## tetragonal RuNi4Al5 (P4/m, #83)
DFT-PBEsol results
bulk modulus: 181 GPa

## rhombohedral Mg2Pb2SnS5 (R3m, #160)
DFT-PBEsol results
remark: doubtful: the gap is so narrow that the bands may be inverted
hole mass (harmonic mean over directions): 0.278 m_e

## Au2AgZn4 (R-3m), (0001) surface, 6.9 Å film
DFT-HSE06 results
remark: doubtful
work function: 3.99 eV

## Mo5S3Se7 (Cm), sheet, 1 layer
DFT-r2SCAN results
hole mass (harmonic mean over directions): 0.594 m_e

## BeCdO2 (I-42d), (110) surface, 4.9 Å film
DFT-HSE06 results
surface energy: 0.88 J/m2

## monoclinic NaCu2H2Se2O10 (C2/m, #12), neutral vacant H site, 34-atom simulation cell
PBEsol+SOC results
net spin moment of the cell: 0.998 μB
largest spin moment on one atom: 0.259 μB
largest orbital moment on one atom, in size: 0.013 μB

## triclinic AuGaTe2 (P1, #1), neutral vacant Te site (site 4 of 4), 32-atom simulation cell
rVV10 results
mean outward shift of the defect site's first shell of neighbours: -0.016 Å
largest shift of a host atom: 1.000 Å

## BeCdSe2 (Pna21), Bi substituting for Se (site 1 of 2), 1 in 16
MS-PBEl results
calculated widest gap near the Fermi level: 1.225 eV
calculated gap between filled and empty levels: 0.186 eV

## monoclinic LaAuZn2Si (C2, #5), substitutional Ge impurity at the Si site, 1 out of 5
DFT-HSE06 results
density of states within about 0.4 eV of the Fermi level: 0.293 states/eV per atom

## tetragonal Ba2CuSi2O7 (P-421m, #113), substitutional Cl impurity at the O site (site 1 of 3), 1 out of 28
DFT-PBEsol results
net spin moment of the cell: 3 μB
largest spin moment on one atom: 0.545 μB

## tetragonal BaPt2Ga2 (I4/mmm, #139), neutral vacant Ga site, 25-atom simulation cell, with respect to the elemental phases
MACE-MPA-0 (machine-learned potential) results
formation energy: 1.34 eV

## monoclinic Rh2In5(001) surface (C2/m, #12), film 14.3 angstroms in thickness
DFT-HSE06 results
density of states within about 0.2 eV of the Fermi level: 0.371 states/eV per atom

## MgPb2Se3 (P-3m1), S substituting for Se (site 3 of 4), 1 in 18
DFT-r2SCAN results
lattice constant a: 4.177 Å
lattice constant c: 20.89 Å
mean distance from the doped site to its 6 nearest neighbours: 2.986 Å
change in volume per atom: -0.574 %

## tetragonal Ca4GeS5(100) surface (I4, #79), film 13.3 angstroms in thickness
DFT-PBEsol results
ionization energy: 4.30 eV

## tetragonal Ca2TiRh4As3 (P-4m2, #115), substitutional P impurity at the As site (4-fold site), 1 out of 9
PET-OMat-S (machine-learned potential) results
substitution energy: -0.36 eV

## tetragonal Y5Pd4Ga (P4/mmm, #123)
DFT-r2SCAN results
volume: 21.7 Å³/atom

## NaLuO2 (I41/amd)
DFT-r2SCAN results
volume: 12.8 Å³/atom

## orthorhombic K2ZnPo2 (Ibam, #72), neutral vacant Zn site, 30-atom simulation cell, with respect to the elemental phases
DFT-PBEsol results
formation energy: 1.77 eV

## monoclinic W3Mo4 (C2/m, #12)
EAM (force field) results
shear modulus (Hill average): 137.8 GPa
Young's modulus (Hill average): 357.5 GPa
Poisson's ratio (Hill average): 0.297
longitudinal speed of sound in a polycrystal: 5.834 km/s
transverse speed of sound in a polycrystal: 3.136 km/s
elastic Debye temperature: 415.1 K

## tetragonal ThNAt (P4/nmm, #129)
rVV10 results
lowest optical phonon at the zone centre (negative if imaginary): 44.45 cm⁻¹

## Cs5AuP2 (R-3m)
DFT-HSE06 results
density: 4.966 g/cm³
mean distance to the nearest neighbour: 3.206 Å
lattice constant a: 6.185 Å
lattice constant c: 27.96 Å
mean distance from P to its nearest neighbour: 2.408 Å

## orthorhombic SZO (Pnma, #62), substitutional Ag impurity at the Zr site, 1 out of 8
DFT-HSE06 results
calculated gap between filled and empty levels: 0.000 eV

## GaS (R-3m), Ge substituting for Ga, 1 in 14
DFT (LDA) results
remark: doubtful: it includes the strain energy of another functional's geometry
substitution energy: 1.95 eV

## rhombohedral Ir3InB (R-3m, #166), substitutional Tl impurity at the In site, 1 out of 7
DFT-r2SCAN results
density of states within about 0.4 eV of the Fermi level: 0.384 states/eV per atom